First-principles data

Nb-Mo-Cr compound Nb6MoCr (space group I4/mmm, tetragonal), Sb substituting for Cr (SbCr), sublattice concentration 1/4
functional: DFT (r2SCAN)
mean density of states in a window of roughly ±0.4 eV centred on EF: 1.015 states/eV per atom

Ti3Nb3Si4 (space group Amm2), Hf substituting for Ti (6-fold site), 1 in 9
functional: vdW-DF3-opt1
mean density of states in a window of roughly ±0.4 eV centred on EF: 0.422 states/eV per atom

Y-Ni-Al compound YNi2Al2 (space group I4/mmm, tetragonal)
functional: DFT (r2SCAN)
mean density of states in a window of roughly ±0.4 eV centred on EF: 0.696 states/eV per atom

LaIr4B4 (space group P42/n), neutral H interstitial, 36-atom cell
functional: DFT (r2SCAN)
mean density of states in a window of roughly ±0.4 eV centred on EF: 0.291 states/eV per atom